Calculated properties

Q: What does r2SCAN ΔSCF on r2SCAN+rVV10 geometries give for a Cl atom (in ClMoO2; bonded to Mo) of the adsorbed product of the step MoO2Cl2 → MoO2Cl* + Cl* on bare Pt(111) (coverage 0.94 per nm²) (remark: not checked against measurements; the program warned about the relaxation's electronic state; the product may have lower forms)?
A: The Cl 2p3/2 binding energy plus the adsorbate-free surface's work function minus the 2p3/2 binding energy of Cl bonded to Mo in gaseous MoO2Cl2 is -2.54 eV, the initial-state contribution to the chlorine 2p3/2 chemical shift from chlorine bonded to molybdenum in MoO2Cl2 vapour, corrected by adding the adsorbate-free substrate's work function is -0.23 eV and the Cl 2p3/2 final-state shift (screening part only) vs. Mo-bonded Cl in MoO2Cl2(g), after adding the adsorbate-free surface work function is -2.31 eV.

Task: estimate the HSE06 ΔSCF on r2SCAN+rVV10 geometries result for a Cl atom (bonded to B; accepting an H bond from O; one of 2 alike) of intact adsorbed BCl3 on α-cristobalite SiO2(101) with 4.9 Q³ silanols/nm² (coverage 0.61 × 10¹⁴ cm⁻²) (remark: not checked against measurements).
Answer: Cl 2p3/2 core-level shift (CLS) from the line of Cl bound to B in gas-phase BCl3 -1.87 eV

Task: estimate the PBEsol ΔSCF on r2SCAN+rVV10 geometries result for a Cl atom (in ClSi; bonded to Si) of reacted SiCl2 (split into ClSi (on Ru) and Cl (on Ru)) on clean Ru(0001) surface (coverage 0.99 × 10¹⁴ cm⁻²) (remark: not checked against measurements; other products may be lower).
Answer: Cl 2p3/2 binding energy plus the adsorbate-free surface's work function minus the 2p3/2 binding energy of Cl bonded to Si in gaseous SiCl2 -2.11 eV

Task: estimate the PBEsol ΔSCF on r2SCAN+rVV10 geometries result for a Cl atom (in a molecule with no bond to the surface; bonded to Si; accepting an H bond from O) of intact adsorbed SiMe3Cl on amorphous Al2O3 with 7.2 OH per nm² (coverage 0.90 per nm²) (remark: not checked against measurements; one small patch, and a learned potential made the glass; the surface is metastable, as it has a lower form; at best metastable, as a reacted form is lower).
Answer: Cl 2p3/2 core-level shift vs. Si-bonded Cl in gaseous Me3SiCl -0.65 eV

Q: What does PBEsol ΔSCF on r2SCAN+rVV10 geometries give for a Cl atom (in Cl3OW; bonded to W, and to Ir of the surface; Cl-W 2.48 Å, Cl-surface Ir 2.43 Å) of reacted WOCl4 (split into Cl3OW (on Ir) and Cl (on Ir)) on clean Ir(111) surface (coverage 0.98 × 10¹⁴ cm⁻²) (remark: not checked against measurements; other products may be lower)?
A: The Cl 2p3/2 binding energy plus the adsorbate-free surface's work function minus the 2p3/2 binding energy of Cl bonded to W in gaseous WOCl4 is -1.83 eV.

Task: estimate the RPBE ΔSCF on r2SCAN+rVV10 geometries result for a Cl atom (bonded to Ti of the surface) of reacted SiMe3Cl (split into C3H9Si (on N and Ti) and Cl (on Ti)) on pristine TiN(100) (coverage 0.86 × 10¹⁴ cm⁻²) (remark: not checked against measurements; other products may be lower).
Answer: core-level Cl 2p3/2 binding-energy shift (relative to Cl bonded to Si in gaseous SiMe3Cl, after adding the adsorbate-free surface's work function) -4.44 eV

Task: estimate the RPBE ΔSCF on r2SCAN+rVV10 geometries result for a Cl atom (bonded to Al and Ni of the surface) of reacted SiMe2Cl2 (split into C2H6ClSi (on Al and Ni) and Cl (on Al and Ni)) on bare NiAl(110) (coverage 1.08 per nm²) (remark: not checked against measurements; other products may be lower).
Answer: core-level Cl 2p3/2 binding-energy shift (relative to Cl bonded to Si in gaseous SiMe2Cl2, after adding the adsorbate-free surface's work function) -2.55 eV

Task: estimate the RPBE ΔSCF on r2SCAN+rVV10 geometries result for a Cl atom (bonded to 3 Mo of the surface; one of 4 alike) of reacted MoCl5 (split into ClMo (on Mo) and 4 × Cl (on Mo)) on clean Mo(110) surface (coverage 0.89 × 10¹⁴ cm⁻²) (remark: not checked against measurements; other products may be lower).
Answer: Cl 2p3/2 binding energy plus the adsorbate-free surface's work function minus the 2p3/2 binding energy of Cl bonded to H in gaseous HCl -3.55 eV

Task: estimate the r2SCAN ΔSCF on r2SCAN+rVV10 geometries result for a Cl atom (bonded to Zr; one of 2 alike) of intact adsorbed ZrCl4 on clean Si(100)-p(2×2) with buckled dimers (coverage 0.85 × 10¹⁴ cm⁻²) (remark: not checked against measurements; partly dissociated, with a bond stretched by over 18%; at best metastable, as a reacted form is lower).
Answer: Cl 2p3/2 core-level shift (CLS) from the line of Cl bound to Zr in gas-phase ZrCl4 -2.86 eV, initial-state Cl 2p3/2 chemical shift referenced to Zr-bonded Cl in the free ZrCl4 molecule -1.01 eV and final-state effect on the Cl 2p3/2 core-electron binding energy shift from Cl bonded to Zr in gaseous ZrCl4 -1.85 eV

Task: estimate the RPBE ΔSCF on r2SCAN+rVV10 geometries result for a Cl atom (in ClSn; bonded to Sn, and to 2 Cu of the surface) of reacted SnCl4 (split into Cl2Sn (on Cu) and 2 × Cl (on Cu)) on clean Cu(111) surface (coverage 1.14 × 10¹⁴ cm⁻²) (remark: not checked against measurements; other products may be lower).
Answer: Cl 2p3/2 binding energy plus the adsorbate-free surface's work function minus the 2p3/2 binding energy of Cl bonded to Sn in gaseous SnCl4 -3.22 eV

Task: estimate the PBEsol ΔSCF on r2SCAN+rVV10 geometries result for a Cl atom (in BCl2; bonded to B, and to 2 Hf of the surface) of reacted BCl3 (split into BCl2 (on Hf and O) and Cl (on Hf)) on clean monoclinic HfO2(001) slab (coverage 0.95 × 10¹⁴ cm⁻²) (remark: not checked against measurements; the surface is metastable, as it has a lower form; other products may be lower).
Answer: Cl 2p3/2 core-level shift (CLS) from the line of Cl bound to B in gas-phase BCl3 -1.78 eV

Q: What does r2SCAN ΔSCF on r2SCAN+rVV10 geometries give for a Cl atom (bonded to 2 Ru and Al of the surface; one of 3 alike) of reacted GeCl4 (split into ClGe (on Ru) and 3 × Cl (on Al and Ru)) on pristine RuAl(110) (coverage 1.00 × 10¹⁴ cm⁻²) (remark: not checked against measurements; other products may be lower)?
A: The Cl 2p3/2 binding energy plus the adsorbate-free surface's work function minus the 2p3/2 binding energy of Cl bonded to Ge in gaseous GeCl4 is -2.88 eV, the initial-state contribution to the chlorine 2p3/2 chemical shift from chlorine bonded to germanium in GeCl4 vapour, corrected by adding the adsorbate-free substrate's work function is 0.17 eV and the Cl 2p3/2 final-state shift (screening part only) vs. Ge-bonded Cl in GeCl4(g), after adding the adsorbate-free surface work function is -3.05 eV.

Q: What does PBEsol ΔSCF on r2SCAN+rVV10 geometries give for a Cl atom (bonded to Al of the surface) of adsorbed atomic Cl on bare Al(111) (coverage 0.91 per nm²) (remark: not checked against measurements)?
A: The Cl 2p3/2 binding energy plus the adsorbate-free surface's work function minus the 2p3/2 binding energy of Cl bonded to H in gaseous HCl is -5.09 eV.

Task: estimate the HSE06 ΔSCF on r2SCAN+rVV10 geometries result for a Cl atom (bonded to Ga of the surface) of reacted Si2Cl6 (split into Cl5Si2 (on O and Zn) and Cl (on Ga)) on bare amorphous InGaZnO4 substrate (coverage 0.86 × 10¹⁴ cm⁻²) (remark: not checked against measurements; one small patch, and a learned potential made the glass; other products may be lower).
Answer: Cl 2p3/2 core-level shift (CLS) from the line of Cl bound to Si in gas-phase Si2Cl6 -1.75 eV

Q: What does PBEsol ΔSCF on r2SCAN+rVV10 geometries give for a Cl atom (in ClHSi; bonded to Si) of the adsorbed product of the step N-SiH2Cl* + H → N-SiHCl* + H2 (earlier: SiH2Cl2 binds at N-H and loses Cl as HCl) on β-Si3N4(0001) (6.0 NH2/nm², 6.0 NH/nm²) (coverage 0.67 × 10¹⁴ cm⁻²) (remark: not checked against measurements; the product may have lower forms)?
A: The Cl 2p3/2 core-level shift (CLS) from the line of Cl bound to Si in gas-phase SiH2Cl2 is -2.65 eV.

Q: What does r2SCAN ΔSCF on r2SCAN+rVV10 geometries give for a Cl atom (bonded to 3 Co of the surface; one of 2 alike) of reacted Si(nPr)Cl3 (split into C3H7ClSi (on Co) and 2 × Cl (on Co)) on clean Co(0001) surface (coverage 1.19 × 10¹⁴ cm⁻²) (remark: not checked against measurements; other products may be lower)?
A: The core-level Cl 2p3/2 binding-energy shift (relative to Cl bonded to Si in gaseous Si(nPr)Cl3, after adding the adsorbate-free surface's work function) is -2.43 eV, the initial-state part of the Cl 2p3/2 shift (relative to Cl bonded to Si in gaseous Si(nPr)Cl3, after adding the adsorbate-free surface's work function) is 0.72 eV and the final-state (screening) part of the Cl 2p3/2 shift (relative to Cl bonded to Si in gaseous Si(nPr)Cl3, after adding the adsorbate-free surface's work function) is -3.15 eV.

Task: estimate the r2SCAN ΔSCF on r2SCAN+rVV10 geometries result for a Cl atom (bonded to Sn) of intact adsorbed SnCl4 on bare NiSi (010) substrate (Pnma axes, b < a, c) (coverage 0.89 × 10¹⁴ cm⁻²) (remark: not checked against measurements; the thin slab distorts; the surface is metastable, as it has a lower form; partly dissociated, with a bond stretched by over 18%; at best metastable, as a reacted form is lower; a charge-transfer final state, so the main line may lie higher).
Answer: Cl 2p3/2 binding energy plus the adsorbate-free surface's work function minus the 2p3/2 binding energy of Cl bonded to Sn in gaseous SnCl4 -3.14 eV and Cl 2p3/2 final-state shift (screening part only) vs. Sn-bonded Cl in SnCl4(g), after adding the adsorbate-free surface work function -2.24 eV

Task: estimate the RPBE ΔSCF on r2SCAN+rVV10 geometries result for a Cl atom (bonded to B, and to W of the surface; one of 3 alike) of intact adsorbed BCl3 on clean W(110) surface (coverage 0.88 × 10¹⁴ cm⁻²) (remark: not checked against measurements; at best metastable, as a reacted form is lower).
Answer: Cl 2p3/2 binding energy plus the adsorbate-free surface's work function minus the 2p3/2 binding energy of Cl bonded to B in gaseous BCl3 -2.37 eV

Task: estimate the r2SCAN ΔSCF on r2SCAN+rVV10 geometries result for a Cl atom (bonded to Si, and to Rh of the surface) of intact adsorbed SiMe3Cl on clean Rh(111) surface (coverage 1.01 × 10¹⁴ cm⁻²) (remark: not checked against measurements; at best metastable, as a reacted form is lower).
Answer: core-level Cl 2p3/2 binding-energy shift (relative to Cl bonded to Si in gaseous SiMe3Cl, after adding the adsorbate-free surface's work function) -0.56 eV, initial-state part of the Cl 2p3/2 shift (relative to Cl bonded to Si in gaseous SiMe3Cl, after adding the adsorbate-free surface's work function) 2.00 eV and final-state (screening) part of the Cl 2p3/2 shift (relative to Cl bonded to Si in gaseous SiMe3Cl, after adding the adsorbate-free surface's work function) -2.56 eV

Q: What does PBEsol ΔSCF on r2SCAN+rVV10 geometries give for a Cl atom (bonded to Mo; one of 2 alike) of intact adsorbed MoO2Cl2 on AlN(0001) slab with a mixed top termination of 75% Al–NH2 and 25% Al–NH3 (coverage 1.00 × 10¹⁴ cm⁻²) (remark: not checked against measurements; the slab has an unscreened polarization field; less sure, as electrons probably drifted into a level that the hole pulls down)?
A: The Cl 2p3/2 core-level shift (CLS) from the line of Cl bound to Mo in gas-phase MoO2Cl2 is -3.69 eV.

Task: estimate the r2SCAN ΔSCF on r2SCAN+rVV10 geometries result for a Cl atom (in Cl3Hf; bonded to Hf; one of 3 alike) of the adsorbed product of the step HfCl4 → HfCl3* + Cl* on bare GaAs(110) (coverage 0.74 per nm²) (remark: not checked against measurements; the product may have lower forms).
Answer: Cl 2p3/2 core-level shift (CLS) from the line of Cl bound to Hf in gas-phase HfCl4 -1.35 eV, initial-state Cl 2p3/2 chemical shift referenced to Hf-bonded Cl in the free HfCl4 molecule 0.53 eV and final-state effect on the Cl 2p3/2 core-electron binding energy shift from Cl bonded to Hf in gaseous HfCl4 -1.88 eV

Q: What does PBEsol ΔSCF on r2SCAN+rVV10 geometries give for a Cl atom (bonded to Si and Co of the surface) of reacted SiH2Cl2 (split into ClH2Si (on Co and Si) and Cl (on Co and Si)) on Si-terminated bare CoSi2(111) surface (outermost trilayer Si-Co-Si) (coverage 0.91 × 10¹⁴ cm⁻²) (remark: not checked against measurements; other products may be lower)?
A: The Cl 2p3/2 binding energy plus the adsorbate-free surface's work function minus the 2p3/2 binding energy of Cl bonded to Si in gaseous SiH2Cl2 is -2.39 eV.

Q: What does r2SCAN ΔSCF on r2SCAN+rVV10 geometries give for a Cl atom (bonded to Ti of the surface) of reacted ClF3 (split into Cl (on Ti) and 3 × F (on Ti)) on bare C54-phase TiSi2(001) (coverage 0.64 × 10¹⁴ cm⁻²) (remark: not checked against measurements; the thin slab distorts; the surface is metastable, as it has a lower form; other products may be lower)?
A: The work-function-corrected Cl 2p3/2 binding energy shift vs. Cl with 3 bonded F neighbours in ClF3 vapour (Φ of the adsorbate-free surface added) is -11.05 eV, the Cl 2p3/2 binding-energy shift excluding final-state relaxation, with the pre-adsorption surface work function added (reference: Cl bonded to 3 F in gas-phase ClF3) is -7.49 eV and the core-hole relaxation component of the chlorine 2p3/2 binding energy shift relative to Cl bonded to 3 F in an isolated ClF3 molecule, vacuum-aligned by adding the work function of the adsorbate-free slab is -3.56 eV.